Calculated properties

[r²SCAN] Y2ZnS4 [Fd-3m, no. 227], (310) slab: surface energy per unit area = 0.70 J/m²
[HSE06] LiCrTiO4 [P4322, no. 95]: computed VBM–CBM gap = 3.78 eV